Crystal & System & Functional & Remark & log10 of the ratio of the uptake rate on Cu(111) to that on SiOCH at 150 °C \\
\hline
bare Cu(111) vs. methylated amorphous SiO$_{2}$ standing in for SiOCH, σ(Si-CH$_{3}$) = 2.8 nm⁻², σ(OH) = 1.4 nm⁻² & initial uptake of RuO4 after the inhibitor methanethiol (100 Pa; a layer with a one-molecule gap in each cell wherever it stays), precursor pressure of 10 Pa & transition-state theory on rev-vdW-DF2//r²SCAN+rVV10 (no better than guessing on published processes) & this method missed its lab check on sticking probabilities; first steps on ideal surfaces, not a film's selectivity; one patch of a glass that a learned potential made; the slab may have a lower form; this approach missed its lab check on selectivity & 13.8 \\